Computed values

r²SCAN+rVV10 predicts that BaAgScTe3 [Cmcm] has a computed E_g^dir (with SOC) of 0.65 eV.